Calculations on trigonal barium strontium silver phosphide BaSrAg2P2 (P-3m1) with M05-2X yield a calculated lowest direct bandgap of 3.158 eV.
Calculations on tetragonal cobalt nickel silicide CoNiSi2 (P4mm) with HSE06 yield a calculated electronic band gap of 0.00 eV.
Calculations on rhombohedral Hf2Nb5 intermetallic (R-3m) with HSE06 yield a cell volume per atom of 19.1 Å3/atom.
Calculations on trigonal scandium nitride Sc3N2 (P-3m1) ((0001) plane strained biaxially by +1.5%) with HSE06 yield a lowest optical-branch frequency at the BZ center (negative for an imaginary mode) of 151.3 cm^-1.